crystal  space group  method  incompressibility [GPa]
Zn5S2Se2Te  R3m  PET-OMat-S+D3(BJ) (machine-learned potential)  62
YIr2Zn  R3m  DFT-PBEsol  127
LiAgGa2Se4  I-4  DFT-PBEsol  48
TaAl2Cu  P4/mmm  SevenNet-l3i5 (machine-learned potential)  148
CoNi2RhAl4  Pmmm  DFT-PBEsol  187
Zn2PbGeP4  I-4  SevenNet-l3i5+D3(BJ) (machine-learned potential)  67
Li4CuNCl2  Immm  MACE-MPA-0+D3(BJ) (machine-learned potential)  39
TiRu2Ge  P4/mmm  PET-OMAD-S (machine-learned potential)  222
TaNi  P4/nmm  HISS  243
CeNI  P4/nmm  HSE06+D3(BJ)  48
Y2ScAlS6  R3  DFT-PBEsol  78
Pt4Pd5Au3  Cm  EAM (force field)  213